DFT results

With PET-OMat-S+D3(BJ) (machine-learned potential), we obtain for Cd3Ga3Te2SeI3 (P31m) (remark: without LO-TO splitting) a highest phonon wavenumber at q = 0 (without LO–TO splitting) of 252 cm^-1.